Computed values

- In2AlGaAs3Sb [Pmm2]: r²SCAN energy of formation -0.4 eV per atom
- ordered In0.375Ga0.625As [Cm]: PBE energy of formation -0.3 eV per atom
- ZnGeN2 [P21/c]: PBE energy of formation -0.1 eV per atom
- Si3GeSn2 [Imm2]: PET-MAD-S 1.6 (machine-learned potential) energy of formation 0.1 eV per atom
- InAlS3 [R-3]: SevenNet-0 (machine-learned potential) energy of formation -0.8 eV per atom
- In2NAs [Pmn21]: PBE energy of formation 0.1 eV per atom
- Cd4HgS5 [R3m]: PBE energy of formation -0.5 eV per atom
- wurtzite InAs [P63mc]: PBE energy of formation -0.2 eV per atom [measured: InAs (zincblende, F-43m): formation enthalpy = -57.7 kJ/mol (300 K)]
- EuAg2Au3 [P6/mmm]: MACE-MPA-0 (machine-learned potential) energy of formation -0.3 eV per atom
- InGa2ScN4 [P3m1]: r²SCAN+SOC (remark: doubtful: it includes the strain energy of another functional's geometry) energy of formation -0.7 eV per atom
- ZrMoN2 [P-6m2]: PET-OMAD-S (machine-learned potential) energy of formation -1.1 eV per atom
- CuPt-ordered In0.5Ga0.5Sb: PET-OMat-S+D3(BJ) (machine-learned potential) energy of formation 0.0 eV per atom
- Cu2TlTe2 [I4/mmm]: LDA (remark: doubtful: it includes the strain energy of another functional's geometry) energy of formation -0.1 eV per atom [measured: formation enthalpy = -94.3 kJ/mol (298 K, EMF)]
- Rh2O3 [R-3c]: revTPSS (remark: doubtful: it includes the strain energy of another functional's geometry) energy of formation -0.7 eV per atom [measured: Rh2O3 (phase not stated): formation enthalpy = -383 kJ/mol (298 K)]
- Mo3Te2Se4, nanosheet: WC energy of formation -0.5 eV per atom
- HfSn2TeS4Se, nanosheet: PBEsol energy of formation -0.7 eV per atom